Computed values

Ru in Fm-3m, in tension along [211], other stresses relaxed; RPBE (remark: the same calculation in r2SCAN missed its lab check; in r2SCAN an instability sets in before the peak); ideal tensile strength (first peak of the true stress) 42.0 GPa